beta-Zn2V2O7 (C2/m), Co substituting for V, 25% Co; r2SCAN meta-GGA; length of lattice vector a 6.218 Å; cell length b 8.650 Å; lattice constant c 4.947 Å; average distance from the impurity site to the 4 nearest atoms 1.741 Å; change in average atomic volume -2.136 %
LaRh6Sn4 (P-6m2, no. 187), Ir-on-Rh substitution (12-fold site), 1 in every 18 substituted; HSEsol; average DOS within approximately ±0.4 eV of the Fermi level 0.330 states/eV per atom
Cd4FeOSe4(100) surface (I-4, no. 82), slab thickness = 9.1 Å; r2SCAN meta-GGA; net magnetization 0.40 μB/atom
Li2Na2P2Sr(11-20) surface (R-3m, no. 166), slab thickness = 4.4 Å; DFT (PBEsol); surface energy 0.59 J/m2
C11b Cr2Al (I4/mmm), Zr substituting for Al, 1 in 9; HSE06 hybrid DFT; average DOS within approximately ±0.4 eV of the Fermi level 0.463 states/eV per atom
O4PtSn(010) surface (Cmmm, no. 65), slab thickness = 13.2 Å; HISS+SOC; electron affinity 6.38 eV
Cu3Mo3Pt2 (P-4m2, no. 115), Ga-on-Pt substitution (next to 8 Cu and 4 Mo), 1 in every 8 substituted; DFT (PBEsol); average DOS within approximately ±0.4 eV of the Fermi level 0.641 states/eV per atom
wurtz-stannite Cu2HgS4Si, Te-on-Si substitution, 1 in every 4 substituted; r2SCAN meta-GGA; energy of substitution 3.64 eV
As2La5SSc (Cm, no. 8); r2SCAN meta-GGA; average DOS within approximately ±0.4 eV of the Fermi level 1.014 states/eV per atom; Voigt–Reuss–Hill shear modulus 22.01 GPa; Hill-averaged Young's modulus 57.05 GPa; Sc6As2S–La6As2S mixing energy (C2/m endmembers as reference) 50.63 meV per atom; Hill-averaged Poisson ratio 0.296; aggregate compressional wave velocity VP 3.609 km/s
S10Sn4Zr (C2/m, no. 12); r2SCAN+D3(BJ) (remark: doubtful); electron band mass 1.36 m_0
SrO2 (Cmcm), Ba substituting for Sr, 12.5% Ba; HISS; calculated maximum gap around the Fermi energy 5.314 eV; calculated ε(lowest unoccupied) − ε(highest occupied) 5.314 eV
CuMg4Pd5 (P4/mmm, no. 123); DFT (PBEsol) (remark: without LO-TO splitting); top zone-centre optical mode 323 cm-1
AuNiSb(110) surface (F-43m, no. 216), slab thickness = 6.4 Å; r2SCAN meta-GGA; mean nearest-neighbour distance 2.569 Å; slab thickness d between the centres of the outermost atoms 4.318 Å; minimum interatomic distance 2.535 Å
MoNTa (P4/nmm, no. 129), Nb-on-Ta substitution, 1 in every 8 substituted; v2-sregTM; average DOS within approximately ±0.4 eV of the Fermi level 0.278 states/eV per atom
Mo5V2(001) surface (C2/m, no. 12), slab thickness = 13.6 Å; DFT-LDA; average DOS within approximately ±0.2 eV of the Fermi level 0.699 states/eV per atom
NiTi (Pnma, no. 62); mBEEF (remark: doubtful: it includes the strain energy of another functional's geometry); formation enthalpy -0.45 eV per atom; vs expt.: NiTi (B2, Pm-3m): formation enthalpy -68 kJ/mol